DFT (r2SCAN) run on Rb5RhSO2 (P4/mmm, tetragonal) finished: arithmetic mean of the Voigt and Reuss shear moduli = 10.80 GPa, Hill-averaged Young's modulus = 28.16 GPa, c11 = 43.81 GPa, c12 = 6.99 GPa, c13 = 13.82 GPa, c33 = 63.79 GPa
PET-OMAD-S (machine-learned potential) run on HfZrV4 (Cm) finished: arithmetic mean of the Voigt and Reuss shear moduli = 5.98 GPa, Hill-averaged Young's modulus = 17.68 GPa, Poisson's ratio (Voigt–Reuss–Hill average) = 0.478, polycrystalline P-wave velocity = 4.108 km/s, vt (polycrystal) = 0.849 km/s, Debye temperature ΘD from the average sound velocity = 115.2 K; vs experimental value: Hf0.5Zr0.5V2 (alloy, Laves phase, Fd-3m): Debye temperature 197 K (calorimetric)
DFT (r2SCAN) run on LiAgC2 (P-6m2, hexagonal) finished: arithmetic mean of the Voigt and Reuss shear moduli = 19.21 GPa, Hill-averaged Young's modulus = 50.34 GPa, c11 = 37.08 GPa, c12 = 21.81 GPa, c13 = 3.82 GPa
DFT (PBEsol) run on YNi2TaO6 (R3, rhombohedral), using the ScNi2TaO6 cell parameters finished: arithmetic mean of the Voigt and Reuss shear moduli = 56.52 GPa, Hill-averaged Young's modulus = 155.1 GPa, c11 = 287.7 GPa, c12 = 185.9 GPa, c13 = 163.1 GPa
hybrid DFT (HSE06) run on TiRuCoAl (Pmmm, orthorhombic) finished: arithmetic mean of the Voigt and Reuss shear moduli = 148.8 GPa, Hill-averaged Young's modulus = 364.7 GPa, Poisson's ratio (Voigt–Reuss–Hill average) = 0.226, polycrystalline P-wave velocity = 7.439 km/s, vt (polycrystal) = 4.427 km/s, Debye temperature ΘD from the average sound velocity = 623.1 K
PET-OMat-S (machine-learned potential) run on W2RuAg (P4/mmm) finished: arithmetic mean of the Voigt and Reuss shear moduli = 103.1 GPa, Hill-averaged Young's modulus = 271.3 GPa, c11 = 317.6 GPa, c12 = 250.2 GPa, c13 = 180.9 GPa, c33 = 353.6 GPa
vdW-DF2 run on KO2Cl (Cmcm, orthorhombic) finished: arithmetic mean of the Voigt and Reuss shear moduli = 9.98 GPa, Hill-averaged Young's modulus = 26.35 GPa, Poisson's ratio (Voigt–Reuss–Hill average) = 0.320, polycrystalline P-wave velocity = 3.993 km/s, vt (polycrystal) = 2.056 km/s
PET-OMAD-S (machine-learned potential) run on ordered WGe0.5Si1.5 (Cm, monoclinic) finished: arithmetic mean of the Voigt and Reuss shear moduli = 160.7 GPa, Hill-averaged Young's modulus = 383.2 GPa, Poisson's ratio (Voigt–Reuss–Hill average) = 0.192, polycrystalline P-wave velocity = 6.323 km/s, vt (polycrystal) = 3.902 km/s, Debye temperature ΘD from the average sound velocity = 534.8 K
PET-OMat-S (machine-learned potential) run on Pt2Cu3 (R-3m, rhombohedral) finished: arithmetic mean of the Voigt and Reuss shear moduli = 67.95 GPa, Hill-averaged Young's modulus = 181.1 GPa, c11 = 317.0 GPa, c12 = 124.0 GPa, c13 = 123.6 GPa, c33 = 257.1 GPa
PET-OMat-S (machine-learned potential) run on CaCdMg4Cu4 (P-1, triclinic) finished: arithmetic mean of the Voigt and Reuss shear moduli = 21.13 GPa, Hill-averaged Young's modulus = 55.66 GPa, Poisson's ratio (Voigt–Reuss–Hill average) = 0.317, polycrystalline P-wave velocity = 4.277 km/s, vt (polycrystal) = 2.213 km/s, Debye temperature ΘD from the average sound velocity = 274.5 K
PET-OMAD-S (machine-learned potential) run on RbNiO6I (P312, trigonal), using the KNiO6I cell parameters finished: arithmetic mean of the Voigt and Reuss shear moduli = 34.09 GPa, Hill-averaged Young's modulus = 88.65 GPa, c11 = 175.8 GPa, c12 = 77.40 GPa, c13 = 38.73 GPa, c33 = 77.64 GPa
PET-OMat-S (machine-learned potential) run on Ni2CuGa (P4/mmm), on the lattice of Ni2CuSn finished: arithmetic mean of the Voigt and Reuss shear moduli = 46.62 GPa, Hill-averaged Young's modulus = 117.5 GPa, c11 = 133.7 GPa, c12 = 53.58 GPa, c13 = 60.60 GPa, c33 = 116.8 GPa
MACE-MPA-0 (machine-learned potential) run on TiVNiSi3 (Amm2, orthorhombic) finished: arithmetic mean of the Voigt and Reuss shear moduli = 62.63 GPa, Hill-averaged Young's modulus = 166.3 GPa, Poisson's ratio (Voigt–Reuss–Hill average) = 0.328, polycrystalline P-wave velocity = 6.817 km/s, vt (polycrystal) = 3.450 km/s, Debye temperature ΘD from the average sound velocity = 493.3 K
PET-OMat-S (machine-learned potential) run on LiNiC2O6 (R-3) finished: arithmetic mean of the Voigt and Reuss shear moduli = 37.18 GPa, Hill-averaged Young's modulus = 91.74 GPa, c11 = 159.1 GPa, c12 = 40.00 GPa, c13 = 13.42 GPa, c33 = 91.80 GPa
PET-OMAD-S+D3(BJ) (machine-learned potential) run on CuHg2AlTe4 (Pmn21, orthorhombic) finished: arithmetic mean of the Voigt and Reuss shear moduli = 15.85 GPa, Hill-averaged Young's modulus = 43.18 GPa, Poisson's ratio (Voigt–Reuss–Hill average) = 0.362, polycrystalline P-wave velocity = 3.222 km/s, vt (polycrystal) = 1.497 km/s, Debye temperature ΘD from the average sound velocity = 162.6 K
PET-OMAD-S (machine-learned potential) run on Sb2InSn (P4/mmm, tetragonal) finished: arithmetic mean of the Voigt and Reuss shear moduli = 22.02 GPa, Hill-averaged Young's modulus = 58.11 GPa, c11 = 81.09 GPa, c12 = 61.18 GPa, c13 = 19.03 GPa, c33 = 122.6 GPa
DFT (PBEsol) run on SrMgS2O8 (R-3) finished: arithmetic mean of the Voigt and Reuss shear moduli = 38.48 GPa, Hill-averaged Young's modulus = 95.40 GPa, c11 = 126.9 GPa, c12 = 39.21 GPa, c13 = 38.02 GPa
SevenNet-0 (machine-learned potential) run on Ta4VFe (C2/m, monoclinic) finished: arithmetic mean of the Voigt and Reuss shear moduli = 44.50 GPa, Hill-averaged Young's modulus = 125.3 GPa, Poisson's ratio (Voigt–Reuss–Hill average) = 0.408, polycrystalline P-wave velocity = 4.505 km/s, vt (polycrystal) = 1.772 km/s, Debye temperature ΘD from the average sound velocity = 236.2 K
MACE-MPA-0 (machine-learned potential) run on Sc3In5 (Cmmm, orthorhombic) finished: arithmetic mean of the Voigt and Reuss shear moduli = 27.29 GPa, Hill-averaged Young's modulus = 70.46 GPa, Poisson's ratio (Voigt–Reuss–Hill average) = 0.291, polycrystalline P-wave velocity = 3.815 km/s, vt (polycrystal) = 2.071 km/s, Debye temperature ΘD from the average sound velocity = 241.4 K
MACE-MPA-0 (machine-learned potential) run on Au2Pb5 (R-3m, rhombohedral) finished: arithmetic mean of the Voigt and Reuss shear moduli = 7.72 GPa, Hill-averaged Young's modulus = 21.84 GPa, c11 = 53.67 GPa, c12 = 37.09 GPa, c13 = 38.49 GPa, c33 = 45.76 GPa
DFT (PBEsol) run on MgCuP (P4/nmm, tetragonal) finished: arithmetic mean of the Voigt and Reuss shear moduli = 47.09 GPa, Hill-averaged Young's modulus = 122.1 GPa, c11 = 183.6 GPa, c12 = 31.19 GPa, c13 = 75.49 GPa, c33 = 172.1 GPa
SevenNet-l3i5 (machine-learned potential) run on Zr2PdSi2 (P4/mbm, tetragonal) finished: arithmetic mean of the Voigt and Reuss shear moduli = 62.97 GPa, Hill-averaged Young's modulus = 164.1 GPa, c11 = 195.8 GPa, c12 = 108.6 GPa, c13 = 109.0 GPa, c33 = 206.4 GPa
SevenNet-l3i5 (machine-learned potential) run on CaPb2Te3 (I4/mmm) finished: arithmetic mean of the Voigt and Reuss shear moduli = 19.16 GPa, Hill-averaged Young's modulus = 48.39 GPa, c11 = 59.90 GPa, c12 = 34.44 GPa, c13 = 8.27 GPa, c33 = 84.29 GPa
PET-OMAD-S (machine-learned potential) run on Zr3Bi2As (Cmcm, orthorhombic), using the Zr3Bi2Sb cell parameters finished: arithmetic mean of the Voigt and Reuss shear moduli = 47.51 GPa, Hill-averaged Young's modulus = 118.1 GPa, Poisson's ratio (Voigt–Reuss–Hill average) = 0.243, polycrystalline P-wave velocity = 3.970 km/s, vt (polycrystal) = 2.313 km/s, Debye temperature ΘD from the average sound velocity = 265.2 K
MACE-MPA-0 (machine-learned potential) run on MoMnNi2 (I4/mmm, tetragonal) finished: arithmetic mean of the Voigt and Reuss shear moduli = 91.49 GPa, Hill-averaged Young's modulus = 235.3 GPa, c11 = 234.6 GPa, c12 = 140.1 GPa, c13 = 145.6 GPa, c33 = 341.9 GPa
PET-OMat-S (machine-learned potential) run on Ir2Co8Ni (C2/m, monoclinic) finished: arithmetic mean of the Voigt and Reuss shear moduli = 98.32 GPa, Hill-averaged Young's modulus = 246.4 GPa, Poisson's ratio (Voigt–Reuss–Hill average) = 0.253, polycrystalline P-wave velocity = 5.000 km/s, vt (polycrystal) = 2.875 km/s, Debye temperature ΘD from the average sound velocity = 419.8 K
DFT (r2SCAN) run on CsHP2MoO9 (P21/c) finished: arithmetic mean of the Voigt and Reuss shear moduli = 11.32 GPa, Hill-averaged Young's modulus = 28.79 GPa, Poisson's ratio (Voigt–Reuss–Hill average) = 0.271, polycrystalline P-wave velocity = 3.299 km/s, vt (polycrystal) = 1.849 km/s
PET-MAD-S 1.6+D3(BJ) (machine-learned potential) run on AgAuSiSSe2 (P21) (remark: doubtful: it relaxed to a cell whose proportions differ from the given one's by over 8%) finished: arithmetic mean of the Voigt and Reuss shear moduli = 14.08 GPa, Hill-averaged Young's modulus = 34.89 GPa, Poisson's ratio (Voigt–Reuss–Hill average) = 0.239, polycrystalline P-wave velocity = 2.611 km/s, vt (polycrystal) = 1.529 km/s, Debye temperature ΘD from the average sound velocity = 174.9 K
PET-OMat-S (machine-learned potential) run on Ti3Co2Al3 (P-62m, hexagonal) finished: arithmetic mean of the Voigt and Reuss shear moduli = 67.31 GPa, Hill-averaged Young's modulus = 172.0 GPa, c11 = 228.2 GPa, c12 = 87.28 GPa, c13 = 88.86 GPa, c33 = 178.9 GPa
DFT (r2SCAN) run on CsAuHgSe2 (Cmme, orthorhombic) finished: arithmetic mean of the Voigt and Reuss shear moduli = 6.55 GPa, Hill-averaged Young's modulus = 17.57 GPa, Poisson's ratio (Voigt–Reuss–Hill average) = 0.342, polycrystalline P-wave velocity = 1.958 km/s, vt (polycrystal) = 0.960 km/s
PET-OMat-S (machine-learned potential) run on Zr4CuZnGa2 (R-3m, rhombohedral) finished: arithmetic mean of the Voigt and Reuss shear moduli = 16.58 GPa, Hill-averaged Young's modulus = 47.33 GPa, c11 = 161.2 GPa, c12 = 91.58 GPa, c13 = 72.97 GPa, c33 = 179.8 GPa
PET-OMat-S (machine-learned potential) run on FeCo2Al3 (I4/mmm, tetragonal) finished: arithmetic mean of the Voigt and Reuss shear moduli = 117.4 GPa, Hill-averaged Young's modulus = 287.7 GPa, c11 = 345.2 GPa, c12 = 64.62 GPa, c13 = 113.6 GPa, c33 = 298.1 GPa